First-principles data

When the reaction O-Co(C5H5)* + H2S → O-Co(SH)* + CpH (co-reactant's ligand exchange; following O-H* + CoCp2 → O-Co(C5H5)* + CpH; the grafted Co is bonded to one O and one OH of the surface) on OH-terminated α-cristobalite SiO2(101), 4.9 single SiOH/nm² (1.63 nm² cell) is calculated with HSE06-D3(BJ)//r²SCAN+rVV10 (remark: not checked against measurements; the reference surface isn't in its lowest form), the desorption energy of the gaseous product is 0.35 eV. We ran HSE06-D3(BJ)//r²SCAN+rVV10 on the etch step (*Ge)2(*GeH)Si(OH) + HF(g) + HF(g) → (*Ge)(*GeH)SiF(OH) + *GeH + HF(g) (HF breaking the Si-Ge back bond, with a second HF as the proton's relay) on dimer-reconstructed (100) face of Si0.5Ge0.5 with OH bound to each dimer's silicon atom and H to its germanium partner, alternating sides along the row (at the Si that starts bonded to O at 1.66, Ge at 2.39, Ge at 2.39 and Ge at 2.46 Å, whose 2.39 Å bond breaks, 1.22 nm² cell) (remark: not checked against measurements; a better way to the gas may need less; one random arrangement of the alloy) and found that its desorption energy of the gaseous product is 0.30 eV. We ran RPBE//r²SCAN+rVV10 on the etch step (*C)3Si• + Cl2(g) → (*C)3SiCl + Cl(g) (the dangling bond taking Cl from Cl2) on H-covered 4H-SiC(0001) with one adatom bound to each topmost Si (0.98 nm² cell) (remark: not checked against measurements; on the hexagonally stacked one of this polytype's two terraces) and found that its desorption energy of the gaseous product is 0.11 eV. When the ligand transfer F* + Hhfac → hfac* + HF, which hands hfac to a top Al atom (originally bonded to 5 F) on (11-20) face of alpha-AlF3 (1.39 nm² cell) is calculated with rev-vdW-DF2//r²SCAN+rVV10 (remark: not checked against measurements; includes a rearrangement after desorption), the desorption energy of the gaseous product is -0.43 eV.